crystal  space group  functional  field gradient Vzz (La) [×10²¹ V/m²]  field gradient's asymmetry (La)  quadrupole coupling size (La) [MHz]  highest NQR line (La) [MHz]
Cs₃La₂PuTe₆  C2/m  r2SCAN+rVV10  2.50  0.04  12.4  2.67